Calculated properties

The complex formed by a zirconium-on-aluminum substitution and a zirconium-on-aluminum substitution in corundum (aluminum(III) oxide) (charge 0, atom: Zr with 6 O at 2.07 to 2.17 Å and 1 Zr at 2.61 Å, part of the defect) was studied in r2SCAN ΔSCF (remark: such values missed their lab check, which had only other elements; the ground state's spin is unsure; less sure, as charge may have moved towards the hole), where its Zr 3d binding energy minus that of zirconium substituting for aluminum in charge state +1 equals -3.28 eV and its final-state relaxation contribution to the Zr 3d BE shift (reference: Zr on the Al sublattice at charge +1) equals -0.54 eV. Al on Sc's site next to Zr on Sc's site in cubic Sc2O3 (space group Ia-3) (charge +1, on the Sc site with 6 O at 2.12 Å and the Sc site with 6 O at 2.08 to 2.16 Å, atom: Zr with 6 O at 2.06 to 2.16 Å, part of the defect) was studied in PBEsol ΔSCF on r2SCAN geometries (remark: such values missed their lab check, which had only other elements), where its Zr 3d binding energy minus that of zirconium substituting for scandium in charge state +1 equals -0.01 eV.